First-principles data

| Crystal | Symmetry | Case | Theory | Remark | Result |
|---|---|---|---|---|---|
| sapphire (Al2O3) | - | substitutional Mo impurity at the Al site (Mo_Al), total magnetic moment 0 μB for q = +3 and 1 μB for q = +2 | HSE06 | the carrier changes its orbital on the way; such barriers missed their lab check, and real ones can be far lower | classical h⁺ capture barrier (CCD curve crossing, q_initial = +2) 0.02 eV; Marcus-theory energy barrier to hole capture, initial charge +2 0.01 eV |
| diamond cubic Si | #227 | Al–C defect pair (Al_Si–C_i), total magnetic moment 0 μB for q = +1 and 1 μB for q = 0, metastable configuration at q = +1 | HISS | the same atoms are lower as another defect; one charge would lose its carrier to a band; such barriers missed their lab check, and real ones can be far lower | classical h⁺ capture barrier (CCD curve crossing, q_initial = 0) 0.10 eV; Marcus-theory energy barrier to hole capture, initial charge 0 0.10 eV |
| hexagonal GaN | - | Si–vacancy defect pair (Si_Ga–V_Ga), total magnetic moment 1 μB for q = -1 and 0 μB for q = -2 | DD-r2SCAN | from an extrapolated curve; such barriers missed their lab check, and real ones can be far lower | classical h⁺ capture barrier (CCD curve crossing, q_initial = -2) 1.30 eV |
| wurtzite AlN | #186 | Ge–vacancy defect pair (Ge_Al–V_N), total magnetic moment 1 μB for q = -1 and 0 μB for q = -2, metastable configuration at q = -1 | DD-r2SCAN | one charge is never the lowest (negative U); a lower electronic state was found; such barriers missed their lab check, and real ones can be far lower | classical barrier for electron capture at charge state -1 (configuration-coordinate diagram) 0.26 eV; Marcus barrier for electron capture in charge state -1 0.21 eV |
| beta-Ga2O3 | - | S–vacancy defect pair (S_O–V_Ga), mean bond lengths 1.84 Å to the 4 O neighbours of the Ga site and 1.87 Å to the 3 Ga neighbours of the O site, net magnetization 1 μB at charge +2 and 0 μB at charge +1, metastable configuration of charge +1 | r²SCAN | it has rearranged away from the named sites; one charge is never the lowest (negative U); the same atoms are lower as another defect; the host also self-traps holes; from an extrapolated curve; such barriers missed their lab check, and real ones can be far lower | classical h⁺ capture barrier (CCD curve crossing, q_initial = +1) 0.11 eV; Marcus-theory energy barrier to hole capture, initial charge +1 0.10 eV |
| 4H-SiC | - | Cl–vacancy defect pair (Cl_C–V_Si), at the h site of C and the k site of Si, spin moment 2 μB in charge state +1 and 1 μB in charge state 0 | DD-r2SCAN | the spin is unsure; from an extrapolated curve; such barriers missed their lab check, and real ones can be far lower | classical barrier for electron capture at charge state +1 (configuration-coordinate diagram) 2.12 eV; classical h⁺ capture barrier (CCD curve crossing, q_initial = 0) 2.33 eV |
| cubic In2O3 | - | Ga–vacancy defect pair (Ga_In–V_In), In sites with 6 O ligands, mean bond length 2.19 Å, and 6 O ligands, mean bond length 2.19 Å, net spin moment 1 μB when the charge is -2 and 0 μB when it is -3, metastable geometry at charge -3 | DD-r2SCAN | one charge is never the lowest (negative U); such barriers missed their lab check, and real ones can be far lower | classical barrier for electron capture at charge state -2 (configuration-coordinate diagram) 0.07 eV; Marcus barrier for electron capture in charge state -2 0.06 eV |
| β-Si3N4 | - | vacancy–H defect pair (V_Si–H_i), total magnetic moment 0 μB for q = -1 and 1 μB for q = -2, metastable configuration at q = -1 | r²SCAN | a lower electronic state was found; one charge is never the lowest (negative U); such barriers missed their lab check, and real ones can be far lower | classical h⁺ capture barrier (CCD curve crossing, q_initial = -2) 0.10 eV; Marcus-theory energy barrier to hole capture, initial charge -2 0.10 eV |
| cubic Y2O3 | #206 | O self-interstitial (O_i), total magnetic moment 1 μB for q = -1 and 0 μB for q = -2 | HISS | one charge is never the lowest (negative U); the host also self-traps holes; from an extrapolated curve; such barriers missed their lab check, and real ones can be far lower | classical h⁺ capture barrier (CCD curve crossing, q_initial = -2) 0.11 eV |
| cubic BAs | - | substitutional Bi impurity at the B site (Bi_B), total magnetic moment 0 μB for q = +2 and 1 μB for q = +1 | DD-r2SCAN | such barriers missed their lab check, and real ones can be far lower | classical h⁺ capture barrier (CCD curve crossing, q_initial = +1) 0.73 eV; Marcus-theory energy barrier to hole capture, initial charge +1 0.70 eV |
| monoclinic HfO2 | #14 | Sn–H defect pair (Sn_Hf–H_i), total magnetic moment 1 μB for q = 0 and 0 μB for q = -1, metastable configuration at q = 0 | DD-r2SCAN | one charge is never the lowest (negative U); it has rearranged away from the named sites; one vibration describes it poorly; the host also self-traps holes; such barriers missed their lab check, and real ones can be far lower | classical h⁺ capture barrier (CCD curve crossing, q_initial = -1) 0.59 eV; Marcus-theory energy barrier to hole capture, initial charge -1 0.23 eV |
| Si2N2O | Cmc21 | Fe on Si's site, net spin 3 μB at charge +1 and 4 μB at charge 0 | DD-r2SCAN | the spin is unsure; from an extrapolated curve; such barriers missed their lab check, and real ones can be far lower | classical h⁺ capture barrier (CCD curve crossing, q_initial = 0) 0.01 eV |
| InGaZnO4 | P2/m | Al on Zn's site next to a vacancy of Zn, with its cations ordered, net spin 1 μB at charge +2 and 0 μB at charge +1 | HISS | one charge is never the lowest (negative U); such barriers missed their lab check, and real ones can be far lower | classical barrier for electron capture at charge state +2 (configuration-coordinate diagram) 0.09 eV; Marcus barrier for electron capture in charge state +2 0.10 eV; classical h⁺ capture barrier (CCD curve crossing, q_initial = +1) 0.00 eV; Marcus-theory energy barrier to hole capture, initial charge +1 0.00 eV |
| zinc-blende ZnS | - | substitutional Ag impurity at the Zn site (Ag_Zn), total magnetic moment 1 μB for q = 0 and 0 μB for q = -1 | DD-r2SCAN | from an extrapolated curve; such barriers missed their lab check, and real ones can be far lower | classical h⁺ capture barrier (CCD curve crossing, q_initial = -1) 0.41 eV |
| zinc-blende GaP | #216 | substitutional Sb impurity at the Ga site (Sb_Ga), total magnetic moment 1 μB for q = +1 and 0 μB for q = 0 | DD-r2SCAN | such barriers missed their lab check, and real ones can be far lower | classical h⁺ capture barrier (CCD curve crossing, q_initial = 0) 1.58 eV; Marcus-theory energy barrier to hole capture, initial charge 0 1.38 eV |
| zinc-blende GaAs | #216 | Zn–vacancy defect pair (Zn_Ga–V_Ga), total magnetic moment 1 μB for q = -1 and 0 μB for q = -2 | DD-r2SCAN | the same atoms are lower as another defect; the spin is unsure; the pair isn't bound at some charges; from an extrapolated curve; such barriers missed their lab check, and real ones can be far lower | classical barrier for electron capture at charge state -1 (configuration-coordinate diagram) 0.33 eV; Marcus barrier for electron capture in charge state -1 0.53 eV; Marcus-theory energy barrier to hole capture, initial charge -2 0.16 eV |
| anatase (TiO2) | - | substitutional N impurity at the O site (N_O), total magnetic moment 2 μB for q = +3 and 1 μB for q = +2, metastable configuration at q = +3 | HSE06 | one charge is never the lowest (negative U); one vibration describes it poorly; the host also self-traps holes; such barriers missed their lab check, and real ones can be far lower | classical h⁺ capture barrier (CCD curve crossing, q_initial = +2) 0.02 eV; Marcus-theory energy barrier to hole capture, initial charge +2 0.01 eV |
| monoclinic ZrO2 | - | substitutional Ag impurity at the Zr site (Ag_Zr), total magnetic moment 0 μB for q = -1 and 1 μB for q = -2 | DD-r2SCAN | such barriers missed their lab check, and real ones can be far lower | classical barrier for electron capture at charge state -1 (configuration-coordinate diagram) 1.39 eV; Marcus barrier for electron capture in charge state -1 1.26 eV |
| ordered Hf0.5Zr0.5O2 | #7 | C–H defect pair (C_O–H_i), O position, neighbour shell 1 Hf + 2 Zr averaging 2.11 Å, spin moment 0 μB at q = +3, 1 μB at q = +2, metastable at q = +2 | HISS | it has rearranged away from the named sites; one charge is never the lowest (negative U); the carrier changes its orbital on the way; from an extrapolated curve; such barriers missed their lab check, and real ones can be far lower | classical barrier for electron capture at charge state +3 (configuration-coordinate diagram) 0.00 eV |
| zircon (ZrSiO4) | - | substitutional F impurity at the O site (F_O), total magnetic moment 1 μB for q = 0 and 0 μB for q = -1, metastable configuration at q = 0 | DD-r2SCAN | one charge is never the lowest (negative U); such barriers missed their lab check, and real ones can be far lower | classical barrier for electron capture at charge state 0 (configuration-coordinate diagram) 0.03 eV; Marcus barrier for electron capture in charge state 0 0.01 eV; Marcus-theory energy barrier to hole capture, initial charge -1 1.80 eV |
| quartz (SiO2) | #154 | Ge–Na defect pair (Ge_Si–Na_i), total magnetic moment 1 μB for q = 0 and 0 μB for q = -1, metastable configuration at q = 0 | r²SCAN | it has rearranged away from the named sites; one charge is never the lowest (negative U); such barriers missed their lab check, and real ones can be far lower | classical barrier for electron capture at charge state 0 (configuration-coordinate diagram) 0.81 eV; Marcus barrier for electron capture in charge state 0 0.88 eV; Marcus-theory energy barrier to hole capture, initial charge -1 0.65 eV |
| hexagonal La2O3 | - | substitutional C impurity at the O site (C_O), total magnetic moment 0 μB for q = +4 and 1 μB for q = +3, metastable configuration at q = +3 | r²SCAN | it has rearranged away from the named sites; one charge is never the lowest (negative U); the host also self-traps holes; such barriers missed their lab check, and real ones can be far lower | classical h⁺ capture barrier (CCD curve crossing, q_initial = +3) 0.30 eV; Marcus-theory energy barrier to hole capture, initial charge +3 0.41 eV |